DFT results

monoclinic ZrO$_2$ (P2$_1$/c), As-on-O substitution, 4-coordinate O site, mean O–Zr bond length 2.21 Å, spin-only moments 0 μB (charge +3) and 1 μB (charge +2), charge +2 in a higher-lying local minimum by DD-r2SCAN (remark: it has rearranged away from the named sites; one charge is never the lowest (negative U); such values missed their lab check) → vertical defect-to-conduction-band transition energy, initial charge +2 2.16 eV
amorphous In-Ga-Zn-O (In:Ga:Zn = 1:4:1), O atom (bonded to 2 In and 1 Ga at 1.84 to 2.27 Å), defect-free quenched configuration #5 by r2SCAN with semicore states (remark: such values missed their lab check; a learned potential made the glass) → C_Q(¹⁷O) 5.68 MHz
non-crystalline In-Zn oxide of metal composition In:Zn = 2:1, Zn atom (bonded to 5 O; 3.78 Å from the defect) at interstitial H (charge +1; as a hydroxyl; nearest metals Zn at 2.3 Å, Zn at 2.4 Å, In at 2.7 Å, Zn at 2.9 Å and In at 2.9 Å) by DFT (r2SCAN) (remark: not checked against measurements; a learned potential made the glass; without the cell's charged background, about 0.2 eV higher per unit of positive charge; with the core hole its sign may differ) → initial-state Zn 1s core-level shift (CLS) from the mean Zn binding energy in the defect-free film 0.12 eV, change in the atom's initial-state Zn 1s binding energy on introducing the defect -0.14 eV
o-HfO$_2$ (Pca2$_1$), N–Zr complex (N$_{O}$–Zr$_{Hf}$), charge +1, at a 3-fold site of O, C1 symmetry, local vibrational mode: the only one by PBEsol at r2SCAN's lattice (remark: its lab check passed, but had no case like this; the structure may be metastable in r2SCAN; may lie within the host's longitudinal optical band) → harmonic frequency 809 cm-1